| compound | case | theory | remark | result |
|---|---|---|---|---|
| a-TiO2 (4.1 OH/nm²) | reaction O-H* + Ru(EtCp)2 → O-Ru(EtCp)* + EtCpH (Ru(EtCp)2 = bis(ethylcyclopentadienyl)ruthenium) at a full inhibitor layer of ethanol (bound by EtOH + OH* → C2H5O* + H2O; 4.1 per nm²), less one molecule per cell,, 1.46 nm² periodic slab, gas held at 10 Pa | transition-state theory on r²SCAN+rVV10 | not checked against measurements; an unconfirmed saddle; one patch of a glass that a learned potential made; the separated products may be too high; with estimated vibrations | common logarithm of the net per-site reaction rate in s⁻¹ at 150 °C, competition from other reactions ignored -21.3; common logarithm of the net per-site reaction rate in s⁻¹ at 250 °C, competition from other reactions ignored -16.9; common logarithm of the net per-site reaction rate in s⁻¹ at 350 °C, competition from other reactions ignored -14.2 |
| amorphous SiO2 with a surface OH density of 4.1 nm⁻² | band of the rock of CH3 bonded to N (mixed with the rock of CH3 bonded to C; the lower in wavenumber of 2 such; 4 modes per cell) at the reacting site before the step O-H* + O-Hf(NEtMe)3* → (O)2Hf(NEtMe)2* + HNEtMe (earlier: Hf(NEtMe)4 binds at O-H and loses NEtMe as HNEtMe), 1.5 nm² per periodic cell | rev-vdW-DF2 | not checked against measurements; one small patch, and a learned potential made the glass | IR intensity per cell with the field normal to the surface 1.0 km/mol |
| N2H4* + F* → NH2NH* + HF* over Mo(110) at an F precoverage of 7.1 per nm² | slab cell with a surface area of 1.12 nm² | harmonic transition-state theory on r²SCAN+rVV10//rev-vdW-DF2 | the same calculation in rev-vdW-DF2 missed its lab check on clean surfaces' barriers; the layer rearranges into a higher form than its reference, and a lower one may exist; an adsorbed state may be short-lived | common logarithm of the rate constant of the back reaction in s⁻¹ per site, at 300 °C and unit coverages 10.9 |
| amorphous gallium zinc oxide with an atomic Ga:Zn ratio of 5:1 | Ga atom (neighbours O at 1.88, 1.89, 1.92, 2.02 and 2.30 Å; H at 1.90 Å; nearest metal Zn at 2.84 Å; 1.9 Å from the defect) at an O vacancy holding one H (charge 0; as H on metal; the missing O was bonded to 3 Ga; nearest metals Ga at 1.8 Å, Ga at 2.0 Å, Ga at 2.1 Å, Ga at 3.2 Å and Ga at 3.4 Å) | HSE06 on r²SCAN geometries | not checked against measurements; a learned potential made the glass; it may ionize in a larger cell; this method's Ga and In couplings were 30 to 70% too small in two measured radicals; the isotropic part lacks core polarization; this form is never the stable one in HSE06 | ⁶⁹Ga isotropic hyperfine coupling constant 108 MHz; principal value of A(⁶⁹Ga) with the smallest magnitude 103 MHz; intermediate-magnitude ⁶⁹Ga A-tensor principal component 104 MHz; largest-magnitude principal value of the ⁶⁹Ga hyperfine tensor 118 MHz |
| amorphous InGaZnO4 (a-InGaZnO4) | O atom (bonded to 2 In and 2 Zn; 2.95 Å from the defect) at interstitial H (charge +1; as a hydroxyl; nearest metals Ga at 2.4 Å, Zn at 2.5 Å, Zn at 2.7 Å, Zn at 2.8 Å and Ga at 3.0 Å) | r2SCAN | not checked against measurements; a learned potential made the glass; without the cell's charged background, about 0.2 eV higher per unit of positive charge; with the core hole its sign may differ | ΔEB(O 1s, initial state) with respect to the pristine-film O average -0.26 eV; initial-state contribution to the O 1s binding energy shift, referenced to the same atom with no defect present 0.02 eV |
| an isolated pair of neutral Si and Sb atoms | lowest electronic state found, relative to the separate atoms | scalar-relativistic LDA | not checked against measurements | V(r = 0.7 Å) 477.7 eV; V(r = 0.8 Å) 289.4 eV; V(r = 0.9 Å) 178.5 eV; V(r = 1 Å) 113.5 eV; V(r = 1.1 Å) 74.15 eV; V(r = 1.2 Å) 49.08 eV |
| aqueous [Ca(OH)(H2O)6]⁺ ion | capped trigonal prismatic, singlet | B3LYP-D4/C-PCM with no outer waters | - | calcium–hydroxide bond length 2.269 Å; distance from Ca to the nearest coordinated water oxygen 2.410 Å; longest Ca–O(aqua) distance 2.686 Å |
| CH3CH(CH2)CH3/Al3Ti(110) (Al-terminated) | - | optB88-vdW//rev-vdW-DF2 | the same calculation in rev-vdW-DF2 missed its lab check | E_form using CH4 gas and H2 gas as references 2.19 eV |
| first transition state in the aqueous cleavage of the Si-Si bond of Si(SiH3)(OH)2-SiH3 (a cluster model of silicon) by HF with HCl | 3 further explicit waters, etchant at 1 mol/L, its parts already together, associative path; at this point: Si-F forms and H transfer | ωB97M-V/SMD//B3LYP-D4 | - | WBI of the Si–Si bond to the leaving group 0.88; IAO charge on the central Si atom 1.11 e; leaving Si atom charge (IAO) 0.25 e; Wiberg bond order of the Si–F bond being formed 0.22 |
| gaseous SiH3(hmds) | name: (bis(trimethylsilyl)amino)silane | r²SCAN-D4//ωB97X-D3(BJ) | not checked against measurements | ionisation energy (vertical) 8.31 eV; adiabatic ionization energy 7.98 eV |
| rock salt MgO | N replacing O complexed with a Mg vacancy defect, energetically preferred configuration in each charge state | HSE06 | the supercell may bias an open shell's anisotropy; not checked against measurements | lowest principal value of the defect elastic dipole, q = -2, Fermi energy at the valence-band maximum (expansion positive) 6.3 eV; intermediate principal double-force moment of the defect (elastic dipole, positive = expansive), charge -2, Fermi level at the top of the valence band 8.4 eV; maximum eigenvalue of the elastic dipole tensor Pij for q = -2 and EF = E_VBM (positive = expansive) 8.4 eV |
| bare RuAl(110) | C atom (bonded to 3 H and Si; one of 3 alike) of intact adsorbed SiMe3Cl, coverage 1.00 per nm² | r²SCAN ΔSCF on r²SCAN+rVV10 geometries | not checked against measurements; at best metastable, as a reacted form is lower | initial-state part of the C 1s shift (relative to C bonded to 3 H and Si in gaseous SiMe3Cl, after adding the adsorbate-free surface's work function) 1.13 eV |